First-principles data

When a copper dopant on a bismuth site (Cu_{Bi}) in BiSbTe3 (P2/m) (ordered alloy) is calculated with DD-RSH-CAM, the distance from the Cu atom to its nearest neighbour, Te (charge -2) is 2.60 Å and the displacement of the Cu atom from the lattice site (charge -2) is 1.11 Å.